First-principles data

Crystal, Space group, Functional, Remark, Energy cost of F₂ loss [eV per molecule]
manganese aluminum fluoride MnAlF₇, "C222₁, No. 20", r2SCAN+U, the crystal is unstable, 1.42